Computed values

Crystal  Space group  System  Theory  Remark  Result
A15 Cr3Ir  -  -  DFT (PBEsol)  doubtful  density of states within about 0.4 eV of the Fermi level 1.440 states/eV per atom
Ta5Ge3  Fmmm  -  r2SCAN meta-GGA  -  density of states within about 0.4 eV of the Fermi level 0.349 states/eV per atom
SnHfGe2  R3m  In-on-Hf substitution, 1 of 7 replaced  revPBE  -  density of states within about 0.4 eV of the Fermi level 0.325 states/eV per atom
Nb2Mo4IrPt  Pm  neutral Mo-on-Nb antisite (site 2 of 2), 32 atoms per supercell  r2SCAN meta-GGA  -  density of states within about 0.4 eV of the Fermi level 0.971 states/eV per atom
Ta3Nb4VN8  Cm  -  RPBE  -  density of states within about 0.4 eV of the Fermi level 0.122 states/eV per atom
VTaAs2Br2  -  isolated sheet  DFT (PBEsol)  -  density of states within about 0.4 eV of the Fermi level 0.670 states/eV per atom; spin polarisation near the Fermi level -9.28 %; largest spin moment on one atom 0.683 μB
hexagonal Ag2O  -  neutral missing O atom, 27 atoms per supercell  DFT (PBE)  -  density of states within about 0.4 eV of the Fermi level 0.435 states/eV per atom
ZrMo3Te8  Pm  -  r²SCAN+D3(BJ)  -  density of states within about 0.4 eV of the Fermi level 0.461 states/eV per atom
LiAgSnSb2  P-4m2  -  DFT (PBE)  -  density of states within about 0.4 eV of the Fermi level 0.212 states/eV per atom
ZrTi2N3  I4/mmm  Hf-on-Ti substitution, 1 of 10 replaced  r2SCAN meta-GGA  -  density of states within about 0.4 eV of the Fermi level 0.391 states/eV per atom
Al6N5P  P3m1  -  DFT (PBE)  -  density of states within about 0.4 eV of the Fermi level 0.076 states/eV per atom
In3Al2GaAs3Sb3  Cm  Ge-on-In substitution (site 2 of 2), 16.7% Ge substitution  SCAN  doubtful  density of states within about 0.4 eV of the Fermi level 0.144 states/eV per atom
La2AuAgAl6  Cmm2  Cd-on-Al substitution (next to 1 Ag and 4 Al), 1 of 18 replaced  DFT (PBEsol)  -  density of states within about 0.4 eV of the Fermi level 0.324 states/eV per atom
Zr2CN  Pmmm  neutral missing C atom, +3% biaxial strain in the (100) plane (cubic {110}), 32-atom supercell  DFT (PBE)  -  density of states within about 0.4 eV of the Fermi level 0.276 states/eV per atom
Hf2Ti5N7  P-1  Sn-on-Ti substitution (site 3 of 3), 1 of 10 replaced  DFT (PBEsol)  -  density of states within about 0.4 eV of the Fermi level 0.379 states/eV per atom
CoNiSi4  R-3m  -  DFT (PBE)  -  density of states within about 0.4 eV of the Fermi level 0.196 states/eV per atom
AgAl3  Cmmm  -  r²SCAN+rVV10  -  density of states within about 0.4 eV of the Fermi level 0.344 states/eV per atom
Hf3Zr2S5Te5  P3m1  Sc-on-Zr substitution (site 1 of 2), 16.7% Sc substitution  optB88-vdW  -  density of states within about 0.4 eV of the Fermi level 0.222 states/eV per atom
Ta2WMoP4  Amm2  neutral Ta vacancy (site 1 of 2), 24-atom cell  DFT (PBE)  -  density of states within about 0.4 eV of the Fermi level 0.370 states/eV per atom
TaWS4  P-6m2  -  optB88-vdW  -  density of states within about 0.4 eV of the Fermi level 0.347 states/eV per atom
C54-TiSi2  -  neutral missing Ti atom, 36 atoms per supercell  DFT (PBEsol)  -  density of states within about 0.4 eV of the Fermi level 0.414 states/eV per atom
MoPI  P63mc  Se-on-I substitution, 12.5% Se substitution  PBE+D3(BJ)  -  density of states within about 0.4 eV of the Fermi level 0.223 states/eV per atom
MoVS2Te2  P3m1  neutral missing Te atom (next to 3 Mo), 24 atoms per supercell  r2SCAN meta-GGA  -  density of states within about 0.4 eV of the Fermi level 0.304 states/eV per atom; spin polarisation near the Fermi level -12.54 %; net spin moment of the cell 3.595 μB; largest spin moment on one atom 0.846 μB
HfPtSe4  P-3m1  neutral Cu interstitial, 24-atom cell  DFT-LDA  doubtful  density of states within about 0.4 eV of the Fermi level 0.191 states/eV per atom
W2MoSi6  C2/m  neutral missing Si atom (next to 3 Mo, 5 Si and 2 W), 27 atoms per supercell  DFT-LDA  -  density of states within about 0.4 eV of the Fermi level 0.346 states/eV per atom
NbW2MoS8  Pmm2  neutral S vacancy (next to 2 Mo and 1 W), 24-atom cell  PBE+D3(BJ)  -  density of states within about 0.4 eV of the Fermi level 0.299 states/eV per atom
Hf2CSn MAX phase  -  -  MS2  -  density of states within about 0.4 eV of the Fermi level 0.342 states/eV per atom
TiO  P-62m  Pb-on-Ti substitution (6-fold site), 16.7% Pb substitution  rev-vdW-DF2  -  density of states within about 0.4 eV of the Fermi level 0.354 states/eV per atom
Sc3B5As8  Pm  C-on-As substitution (site 8 of 8), 1 of 16 replaced  PBE+rVV10L  -  density of states within about 0.4 eV of the Fermi level 0.319 states/eV per atom
Co3Ni4Cu3  P3m1  Pd-on-Ni substitution (site 3 of 4), 25% Pd substitution  DFT (PBEsol)  -  density of states within about 0.4 eV of the Fermi level 0.933 states/eV per atom; spin polarisation near the Fermi level -45.35 %; net spin moment of the cell 6.586 μB; largest spin moment on one atom 1.799 μB
Ag5CuSn2  Pmm2  Ge-on-Sn substitution (site 1 of 2), 12.5% Ge substitution  DFT (PBEsol)  doubtful  density of states within about 0.4 eV of the Fermi level 0.275 states/eV per atom
SnSi3  C2/m  -  DFT (PBE)  -  density of states within about 0.4 eV of the Fermi level 0.191 states/eV per atom